Computed values

VSnGe [P3212]
functional: BLYP
remark: doubtful: it includes the strain energy of another functional's geometry
energy of mixing from VGe2 and VSn2 in the P6222 structure: 30.88 meV/atom

W2MoSe3STe2 [Cm]
functional: rev-vdW-DF2
hole mass (harmonic mean over directions): 0.980 m_e
energy of mixing from W2MoS4Te2 and W2MoSe4Te2 in the Cm structure: 0.359 meV/atom

LaNi2Al5 [Immm, No. 71], substitutional Mn on the Ni site (MnNi), site fraction 1/8
functional: DFT-r2SCAN
density of states within about 0.4 eV of the Fermi level: 0.351 states/eV per atom
spin polarisation near the Fermi level: -7.50 %
net spin moment of the cell: 2.581 μB
largest spin moment on one atom: 2.904 μB

MnFeGe [P-62m, No. 189]
functional: DFT-PBEsol
density of states within about 0.4 eV of the Fermi level: 0.825 states/eV per atom
spin polarisation near the Fermi level: -10.27 %
largest spin moment on one atom: 2.923 μB

Hf2RhZn, (110) film, about 9 Å thick, with Au for the outermost Rh
functional: DFT-HSE06
density of states within about 0.2 eV of the Fermi level: 0.756 states/eV per atom

GeSi2N4 [P21/m, No. 11]
functional: WC
theoretical band gap: 3.67 eV

(311) L12 CrPt3 surface [Pm-3m, No. 221], film 7.0 angstroms in thickness
functional: HISS
magnetic moment: 0.97 μB per atom

CuPtSb [Cmce]
functional: MACE-MPA-0 (machine-learned potential)
volume: 18.0 Å³ per atom

Ag2CdSiS2Se2 [Fmm2, No. 42]
functional: PET-OMat-S (machine-learned potential)
volume: 24.6 Å³ per atom

(010) ordered InP0.4As0.4Sb0.2 surface [Cm, No. 8], film 6.5 angstroms in thickness
functional: DFT-PBEsol
electron affinity: 4.58 eV

BaSr4O5 [C2/m], (010) surface, 7.3 Å film
functional: BEEF-vdW
remark: doubtful: it includes the strain energy of another functional's geometry
surface energy: 1.05 J/m²

YPd4Au3 [Pmma, No. 51], substitutional Pt on the Au site (PtAu) (site 2 of 3), site fraction 1/12
functional: MS0
density of states within about 0.4 eV of the Fermi level: 0.418 states/eV per atom

CsLiCdO2 [P-1], (010) surface, 5.6 Å film
functional: BLYP+D3(BJ)
remark: doubtful: it includes the strain energy of another functional's geometry
surface energy: 0.88 J/m²

Sc3AsTe2 [C2/c, No. 15]
functional: PET-OMAD-S (machine-learned potential)
formation energy: -1.32 eV per atom

Sr3Li2AuSn3 [R32]
functional: DFT-r2SCAN
density of states within about 0.4 eV of the Fermi level: 0.289 states/eV per atom

In3SbSe2 [I4/mmm, No. 139], neutral native Se interstitial (Se_i), 30-atom supercell
functional: DFT-PBEsol
density of states within about 0.4 eV of the Fermi level: 0.340 states/eV per atom

(10-10) Mg3PtGa3Ge2 surface [P-62m, No. 189], film 11.7 angstroms in thickness
functional: DFT-HSE06
remark: doubtful: it includes the strain energy of another functional's geometry
surface energy: 0.79 J/m²

GaAlS3 [Cmc21, No. 36], freestanding sheet, 1 layer thick
functional: PBEsol+D3
electron affinity: 3.78 eV

Pd5AuCu4 [Amm2, No. 38]
functional: SevenNet-0 (machine-learned potential)
shear modulus (Hill average): 28.93 GPa
Young's modulus (Hill average): 81.79 GPa
highest zone-centre vibration of the computed cell: 193.6 cm⁻¹
Poisson's ratio (Hill average): 0.413
longitudinal speed of sound in a polycrystal: 4.148 km/s
transverse speed of sound in a polycrystal: 1.595 km/s

In2Ga4P3As3 [P1, No. 1], substitutional Sn on the In site (SnIn) (next to 2 As and 2 P), site fraction 1/4
functional: r2SCAN+SOC
remark: doubtful: it includes the strain energy of another functional's geometry
substitution energy: 1.27 eV

Ni5GeS2 [I4/mmm, No. 139]
functional: DFT-r2SCAN
remark: doubtful: it includes the strain energy of another functional's geometry
formation energy: -0.38 eV per atom

Co5Ga4Ge [P4/mmm, No. 123]
functional: MACE-MPA-0 (machine-learned potential)
bulk modulus: 179 GPa

Ti2MnSe6 [C2/m, No. 12]
functional: DFT-HSE06
density of states within about 0.4 eV of the Fermi level: 0.154 states/eV per atom
spin polarisation near the Fermi level: 65.60 %
largest spin moment on one atom: 3.660 μB

(010) SrLaCuTe3 surface [P21/m, No. 11], film 6.6 angstroms in thickness
functional: WC
remark: doubtful: it includes the strain energy of another functional's geometry
surface energy: 0.69 J/m²